amorphous InGaZnO4 (cooled at 270 K/ps), In atom (bonded to 6 O; 3.65 Å from the defect) at interstitial H (charge +1; as a hydroxyl; nearest metals Zn at 2.6 Å, Zn at 2.6 Å, Zn at 2.7 Å, In at 2.9 Å and Ga at 3.1 Å)
functional: DFT-r2SCAN
remark: such values missed their lab check, which had only other elements; a learned potential made the glass
¹¹⁵In NQCC (C_Q): 231 MHz
EFG asymmetry parameter η: 0.54